Computed values

rev-vdW-DF2 run on TaF5 adsorbed on Si-terminated TaSi2(10-12) precovered with 11.8 Si per nm², 1.53 nm² cell finished: shortest bond from adsorbate Ta to surface Si = 2.85 Å, longest Ta-F bond length within the adsorbate = 1.92 Å